Calculated properties

When the gas-phase dissociation Hf(NH2)(NMe2)⁺ → Hf(NH2) + NMe2⁺ (rearranged) is calculated with ωB97M-V//ωB97X-D3(BJ) (remark: not checked against measurements), the D(0 K) is 3.52 eV.
When rock-salt BaO with 2 Mg for Ba in 16 formula units (one quasi-random cell, stress-free, space group Cm, pseudocubic axes a ≤ b ≤ c) is calculated with r2SCAN+rVV10 (remark: not checked against measurements), the length of lattice vector a is 5.451 Å, the b is 5.451 Å, the unit cell parameter c is 5.476 Å, the formula unit volume V<sub>fu</sub> is 40.66 Å³ and the largest departure of a unit-cell angle from 90° is 1.0 deg.
When a Ga atom (bonded to 5 O at 1.93 to 1.95 Å) in a-In-Ga-O (cation ratio In:Ga = 1:5) (defect-free, quenched sample 4) is calculated with LAK on r2SCAN geometries (remark: such values missed their lab check; a learned potential made the glass), the ⁷¹Ga quadrupolar coupling constant C_Q is 22.6 MHz.
When a Ga atom (bonded to 4 O; 3.93 Å from the defect) at interstitial H (charge -1; as H on metal; nearest metals Ga at 1.6 Å, In at 2.2 Å, Zn at 2.6 Å, Zn at 2.7 Å and Ga at 3.6 Å) in amorphous mixed oxide of indium, gallium and zinc in the atomic proportions 1:1:2 is calculated with r²SCAN (remark: not checked against measurements; a learned potential made the glass; usually not the lowest form at this charge; includes a lasting rearrangement of the glass; without the cell's charged background, about 0.2 eV higher per unit of positive charge; with the core hole its sign may differ), the initial-state Ga 1s binding energy relative to the average for gallium in the defect-free film is 0.06 eV and the initial-state Ga 1s core-level shift (CLS) from the same atom's binding energy in the pristine structure is 0.39 eV.
When the recoil ejection of F from the surface of initially bare cubic TaN(100), then modified (added F: 10.4 per nm²) (kick along the outward normal to the F atom, which has 1 F-Ta bond to the surface and is outermost, 0.77 nm² cell at 0 K) is calculated with PBEsol on r2SCAN geometries (remark: not checked against measurements), the neutral F removal energy at frozen geometry is 6.12 eV.
When substitutional Re on the Si site at the 30° Shockley partial dislocation in Si in #227 (Burgers vector 1/6⟨112⟩, line along ⟨110⟩, glide plane (111), core structure: glide set, with its core atoms paired along the line, one defect per 15.4 Å of line) is calculated with r²SCAN (remark: this method missed its lab check), the segregation energy to the dislocation for charge state -1, sign chosen so that positive means attraction is 0.32 eV and the segregation energy to the dislocation for charge state 0, sign chosen so that positive means attraction is 0.38 eV.
When Ir(C2H4)2Cp adsorbed on Ir(111) precovered with 7.4 O per nm² (1.61 nm² cell) is calculated with rev-vdW-DF2 (remark: this method missed its lab check on clean surfaces), the formation energy (against Ir(C2H4)2Cp(g)) is -1.43 eV and the adsorption energy relative to that on the clean surface (positive = destabilized) is -0.37 eV.
We ran HSE06 ΔSCF on r2SCAN+rVV10 geometries on a C atom (in C2H6Al; bonded to 2 H, C and Al) of the adsorbed product of the step O-AlEt2* → O-AlHEt* + CH2=CH2 (earlier: AlEt3 monomer binds at O-H and loses Et as C2H6) on OH-terminated α-cristobalite SiO<sub>2</sub>(101) bearing 4.9 single Si–OH groups per square nanometer (coverage 0.61 per nm²) (remark: its lab check passed, but had no case like this; the product may have lower forms) and found that its BE(C 1s) relative to E<sub>vac</sub> of the surface prior to adsorption (single-line experimental calibration) is 288.91 eV.
When an O atom (bonded to 4 In; 3.42 Å from the defect) at an O vacancy with one H 3.8 Å away (charge -1; as H on metal; the missing O was bonded to 3 In; the metals nearest to the vacant site are In at 1.8 Å, In at 1.9 Å, In at 2.2 Å, In at 3.5 Å and In at 3.5 Å) in In<sub>2</sub>O<sub>3</sub> in the amorphous phase is calculated with HSE06 on r2SCAN geometries (remark: such values missed their lab check; a learned potential made the glass; it may ionize in a larger cell; metals trap two of the electrons, and in HSE06 such forms are almost never as stable as charge +1), the ¹⁷O NMR quadrupolar coupling parameter C_Q is 1.54 MHz.
When the O interstitial near the SiO<sub>2</sub>/4H-SiC(11-20) interface (7.4 Å into the 4H-SiC from interface 2, bonded to 1 C + 1 Si at charge 0, bonded to 4 Si at charge -2) is calculated with HSE (remark: one site in one model; one charge is only metastable; this method missed its lab check), the thermodynamic charge-state transition energy (0/-1) measured from the valence band top of 4H-SiC is 3.52 eV, the 0/-1 charge-transition level with respect to the 4H-SiC CBM, positive below it is -0.38 eV, the thermodynamic transition level ε(0/-1) relative to the valence band maximum of amorphous SiO<sub>2</sub> is 5.65 eV and the thermodynamic transition level (0/-1), energy below the conduction band minimum of amorphous SiO<sub>2</sub> is 1.82 eV.
When an O atom (of a hydroxyl; neighbours Ga at 1.86 Å (which has 4 O), Ga at 1.88 Å (5 O); H at 0.994 Å; 0.99 Å from the defect) at interstitial H (charge +1; as a hydroxyl; nearest metals Ga at 2.5 Å, Ga at 2.6 Å, Ga at 2.8 Å, Ga at 2.9 Å and In at 3.1 Å) in a-In-Ga-O (cation ratio In:Ga = 1:2) (1 eV broadening, energy scale calibrated to ZnO's measured peak) is calculated with r2SCAN with a full core hole (remark: such values missed their lab check; a learned potential made the glass; includes a lasting rearrangement of the glass), the E<sub>onset</sub> (O K-edge, σ = 0.25 Mb) is 534.34 eV, the absorption-weighted mean photon energy ⟨E⟩ at the O K edge from 528 to 548 eV is 539.97 eV, the oxygen K-edge absorption peak energy (1st of 3 peaks) is 536.0 eV, the energy position of oxygen K-edge XANES peak 2 of 3 is 538.8 eV and the E<sub>peak</sub> (O K-edge absorption, peak 3 of 3) is 541.5 eV.
We ran GGA-PBEsol on a single In adatom on W(100) (remark: the same calculation in r2SCAN+rVV10 missed its lab check on metal adatoms) and found that its E<sub>ads</sub> (vs. isolated atom, negative = bound) is -3.992 eV.
When a surface Hf atom (bonded to 6 O, and to O of the adsorbate; 1.2 Å below the adsorbate-free surface's top heavy atom) beside intact adsorbed N2O on (001)-oriented monoclinic HfO<sub>2</sub> after surface hydroxylation (7.6 × 10¹⁴ OH/cm² in bridging sites) (coverage 0.95 per nm²) is calculated with r2SCAN on r2SCAN+rVV10 geometries, the Bader atomic charge q(Hf) in the electronic ground state is 2.62 e and the Bader charge on core-ionised Hf, counting the hole's positive charge is 2.77 e.
When the gas-phase dissociative electron attachment e⁻ + Ti(NHMe)(NMe2)3 → Ti(NMe2)3 + NHMe⁻ is calculated with ωB97M-V//ωB97X-D3(BJ) (remark: not checked against measurements), the 0 K thermochemical limit for the reaction is 3.07 eV.
When the V<sub>Sc</sub>-H<sub>i</sub> associate in C-type Sc<sub>2</sub>O<sub>3</sub> (charge -2, C1 symmetry, local vibrational mode: the 2nd highest of 3, a bend or wag of H across its bond to O) is calculated with PBEsol at r2SCAN's lattice, the harmonic wavenumber is 947 1/cm.
We ran RPBE on rescaled r2SCAN geometries on a free-standing 1.83 nm thick (101) film of Al3Ti in I4/mmm (D022 structure, 21 atomic layers, both faces Al-terminated and cut 0.87 Å above the next Al layer, 300 K, current along [010]) (remark: not checked against measurements) and found that its Sharvin conductance per width G<sub>Sh</sub>/W at a Fermi-level offset of -0.2 eV is 11.9 G₀/nm, its Sharvin conductance per width G<sub>Sh</sub>/W at a Fermi-level offset of -0.1 eV is 11.0 G₀/nm, its Sharvin conductance per width G<sub>Sh</sub>/W at a Fermi-level offset of +0.1 eV is 8.72 G₀/nm and its Sharvin conductance per width G<sub>Sh</sub>/W at a Fermi-level offset of +0.2 eV is 7.63 G₀/nm.